Formula & Space group & Case & Theory & Remark & Result \\
\hline
MgZnSe2 & Pmc21 & Zn on Se's site, site 2b at 0.5 0.34 0.87 & r2SCAN+rVV10 with HSE06 band edges & further charges may be stable & unpaired electrons (charge +2) 0.00; unpaired electrons (charge +1) 1; unpaired electrons (charge 0) 0.00; unpaired electrons (charge -1) 1 \\
C11H18CdO10(101) slab & P-1 & terminated by H (out of H3O), with H2O (out of H3O) and O beneath & r2SCAN+rVV10 & - & surface energy 0.2 J/m² \\